Calculated properties

1. InGaZnO₄ in the amorphous phase, Zn atom (neighbours O at 1.89, 1.91, 1.91 and 2.47 Å; nearest metal Ga at 2.92 Å; 4.52 Å from the defect) at an O vacancy holding one H (charge 0; as H on metal; the missing O was bonded to 3 In and 1 Zn; nearest metals Zn at 1.8 Å, In at 2.2 Å, In at 2.4 Å, In at 2.6 Å and Zn at 3.0 Å): HSE06 on r2SCAN geometries (remark: a learned potential made the glass; it may ionize in a larger cell; this form is never the stable one in HSE06) N_s↑ − N_s↓ in the atom's PAW sphere 0.004 electrons, n_p↑ − n_p↓ within the atomic PAW sphere 0.010 electrons, local d spin magnetization in the PAW sphere 0.009 electrons